First-principles data

With GGA-PBE, we obtain for the (11-20) surface plane of Cd2MgSeTe2 (space group P3m1) (6.8 Å film) a mean NN distance of 2.698 Å, a film thickness (nucleus to nucleus) of 5.122 Å and a minimum nearest-neighbour distance of 2.543 Å.
With GGA-PBEsol, we obtain for the (100) surface of TiVO4 (space group Pmn21) (3.7 Å film) a mean NN distance of 1.768 Å, a film thickness (nucleus to nucleus) of 2.346 Å and a minimum nearest-neighbour distance of 1.746 Å.
With PBE+D3(BJ), we obtain for a sheet of In2SeS (space group P3m1) (2 layers) a mean NN distance of 2.599 Å, a thickness excluding van der Waals radii of 13.48 Å and a mean interlayer distance of 8.206 Å.
Calculations on the (110) surface plane of half-Heusler NiSbSc (space group F-43m) (6.4 Å film) with r²SCAN yield a mean NN distance of 2.547 Å, a film thickness (nucleus to nucleus) of 4.588 Å and a minimum nearest-neighbour distance of 2.457 Å.
Calculations on the (010) surface plane of GeLi4S6Si (space group Cm) (11.8 Å film) with GGA-PBE yield a mean NN distance of 2.245 Å, a film thickness (nucleus to nucleus) of 9.820 Å and a minimum nearest-neighbour distance of 2.083 Å.
Calculations on the (001) surface plane of rock-salt NSc (space group Fm-3m) (13.4 Å film) with GGA-PBEsol yield a mean NN distance of 2.196 Å, a film thickness (nucleus to nucleus) of 11.08 Å and a minimum nearest-neighbour distance of 2.166 Å.
Calculations on the (100) surface plane of Co4Fe (space group C2/m) (7.1 Å film) with GGA-PBEsol yield a mean NN distance of 2.397 Å, a film thickness (nucleus to nucleus) of 6.194 Å and a minimum nearest-neighbour distance of 2.388 Å.
Calculations on the (010) surface plane of GaLi2 (space group Cmcm) (14.0 Å film) with GGA-PBEsol yield a mean NN distance of 2.670 Å, a film thickness (nucleus to nucleus) of 13.48 Å and a minimum nearest-neighbour distance of 2.588 Å.
With GGA-PBEsol, we obtain for the (100) surface of Tl2PbSnTe4 (space group C2/m) (14.8 Å film) a mean NN distance of 3.025 Å, a film thickness (nucleus to nucleus) of 13.97 Å and a minimum nearest-neighbour distance of 2.944 Å.
With GGA-PBEsol, we obtain for the (110) surface of Nb (space group Im-3m) (13.9 Å film) a mean NN distance of 2.775 Å, a film thickness (nucleus to nucleus) of 11.36 Å and a minimum nearest-neighbour distance of 2.757 Å.
With GGA-PBEsol, we obtain for the (100) surface of Hg5S4Se (space group I-4m2) (4.2 Å film) a mean NN distance of 2.474 Å, a film thickness (nucleus to nucleus) of 2.971 Å and a minimum nearest-neighbour distance of 2.452 Å.
Calculations on the (110) surface plane of CoFe2Ni (space group P4/mmm) (8.1 Å film) with GGA-PBEsol yield a mean NN distance of 2.374 Å, a film thickness (nucleus to nucleus) of 6.289 Å and a minimum nearest-neighbour distance of 2.351 Å.